formula & symmetry & case & functional & remark & result \\
\hline
φ-Mn$_3$Al$_{10}$ & - & - & PBEsol+DMFT & - & largest lasting moment of a d shell in the paramagnet 0.822 μB; largest instantaneous moment of a d shell 2.059 μB \\
A15 Cr$_3$Pt & - & - & PBEsol+DMFT & - & largest lasting moment of a d shell in the paramagnet 0.552 μB; largest instantaneous moment of a d shell 2.125 μB; mass enhancement of the quasiparticles 1.576 \\
Sr2TaRuO6 & Fm-3m & - & PBEsol+DMFT & - & largest lasting moment of a d shell in the paramagnet 0.860 μB; largest instantaneous moment of a d shell 1.375 μB \\
Mn$_2$Rh$_3$Sb & P-3m1, #164 & substitutional iron impurity at the manganese site, site fraction 1/12 & PBEsol+DMFT & - & largest lasting moment of a d shell in the paramagnet 3.961 μB; largest instantaneous moment of a d shell 4.056 μB \\
LaYRhCu & F-43m & (110) surface, 4.9 Å film & PBEsol+DMFT & - & largest lasting moment of a d shell in the paramagnet 0.000 μB; largest instantaneous moment of a d shell 1.193 μB; mass enhancement of the quasiparticles 1.013 \\
Mo3VS6Se2 & P-6m2 & neutral Se vacancy, 36-atom cell & PBEsol+DMFT & - & largest lasting moment of a d shell in the paramagnet 0.519 μB; largest instantaneous moment of a d shell 1.842 μB \\
corundum-type Ti$_2$O$_3$ & - & substitutional tin impurity at the titanium site, site fraction 1/16 & PBEsol+DMFT & - & largest lasting moment of a d shell in the paramagnet 0.369 μB; largest instantaneous moment of a d shell 1.409 μB \\
K$_2$Mn$_3$S$_4$ & P2/c, #13 & neutral manganese vacancy (site 2 of 2), 36 atoms per supercell & PBEsol+DMFT & not the ground state & largest lasting moment of a d shell in the paramagnet 4.674 μB; largest instantaneous moment of a d shell 4.712 μB \\
La$_2$Ni$_2$GeSi & P-6m2, #187 & - & PBEsol+DMFT & - & largest lasting moment of a d shell in the paramagnet 0.088 μB; largest instantaneous moment of a d shell 1.016 μB \\
VNi$_2$Te$_3$ & P2$_1$/m, #11 & atomically thin sheet, 1 layer thick & PBEsol+DMFT & - & largest lasting moment of a d shell in the paramagnet 0.292 μB; largest instantaneous moment of a d shell 1.965 μB; mass enhancement of the quasiparticles 1.373 \\
Cr$_2$Hf$_2$C$_3$ & C2/m, #12 & (001) facet, 4.8 Å thick film & PBEsol+DMFT & - & largest lasting moment of a d shell in the paramagnet 0.669 μB; largest instantaneous moment of a d shell 2.038 μB; mass enhancement of the quasiparticles 1.535 \\
Na6FeS4 & P63mc & - & PBEsol+DMFT & - & largest lasting moment of a d shell in the paramagnet 3.355 μB; largest instantaneous moment of a d shell 3.424 μB \\
Ir$_5$Rh$_2$Co$_7$ & P3m1, #156 & substitutional platinum impurity at the cobalt site (site 6 of 7), 14.3% Pt doping & PBEsol+DMFT & - & largest lasting moment of a d shell in the paramagnet 1.302 μB; largest instantaneous moment of a d shell 1.830 μB \\
Ti$_6$CSb$_2$ & Fm-3m, #225 & (111) facet, 4.8 Å thick film & PBEsol+DMFT & - & largest lasting moment of a d shell in the paramagnet 0.286 μB; largest instantaneous moment of a d shell 1.668 μB; mass enhancement of the quasiparticles 1.291 \\
NiTeO & P4/nmm, #129 & - & PBEsol+DMFT & - & largest lasting moment of a d shell in the paramagnet 1.638 μB; largest instantaneous moment of a d shell 1.787 μB \\
Co$_3$PdFe & Cmcm, #63 & - & PBEsol+DMFT & - & largest lasting moment of a d shell in the paramagnet 2.347 μB; largest instantaneous moment of a d shell 2.668 μB \\
VMo$_2$NbSe$_8$ & P-6m2, #187 & neutral molybdenum vacancy, 36 atoms per supercell & PBEsol+DMFT & - & largest lasting moment of a d shell in the paramagnet 0.696 μB; largest instantaneous moment of a d shell 1.935 μB \\
hexagonal AlLa$_3$MnS$_7$ & P6$_3$, No. 173 & substitutional Y on the La site (YLa), substitution level 1/6 & PBEsol+DMFT & not the ground state & largest lasting moment of a d shell in the paramagnet 4.698 μB; largest instantaneous moment of a d shell 4.730 μB \\
alpha-GeSe & - & substitutional niobium impurity at the germanium site, 12.5% Nb doping & PBEsol+DMFT & - & largest lasting moment of a d shell in the paramagnet 0.856 μB; largest instantaneous moment of a d shell 1.929 μB \\
NbMnRh6 & P4/mmm & neutral Rh vacancy (site 2 of 2), 32-atom cell & PBEsol+DMFT & - & largest lasting moment of a d shell in the paramagnet 3.824 μB; largest instantaneous moment of a d shell 3.958 μB \\
NbFeCo4 & F-43m & neutral Co vacancy, 24-atom cell & PBEsol+DMFT & - & largest lasting moment of a d shell in the paramagnet 2.420 μB; largest instantaneous moment of a d shell 2.680 μB \\
NiCr$_2$S$_4$ & I4$_1$/amd, #141 & substitutional cadmium impurity at the nickel site, site fraction 1/4 & PBEsol+DMFT & - & largest lasting moment of a d shell in the paramagnet 2.843 μB; largest instantaneous moment of a d shell 3.141 μB \\
FeZn$_2$ & Cmcm, #63 & (010) facet, 13.9 Å thick film & PBEsol+DMFT & - & largest lasting moment of a d shell in the paramagnet 1.581 μB; largest instantaneous moment of a d shell 2.173 μB; mass enhancement of the quasiparticles 3.432 \\
Fe$_4$Ir$_2$GaGe & P-4m2, #115 & - & PBEsol+DMFT & - & largest lasting moment of a d shell in the paramagnet 2.562 μB; largest instantaneous moment of a d shell 2.770 μB \\